DFT results

DFT-r2SCAN predicts that orthorhombic SrAgAl [Pnma] has a DOS(E<sub>F</sub>) of 0.35 per eV per atom. DFT-r2SCAN gives trigonal Ti<sub>10</sub>Ge<sub>7</sub> [P-31m] a DOS(E<sub>F</sub>) of 0.52 per eV per atom. DFT-r2SCAN gives orthorhombic Mg<sub>6</sub>Rh<sub>5</sub>In [Immm] a DOS(E<sub>F</sub>) of 0.24 per eV per atom. DFT-r2SCAN predicts that monoclinic Y<sub>8</sub>RuIn<sub>2</sub> [C2/m] has a DOS(E<sub>F</sub>) of 0.71 per eV per atom.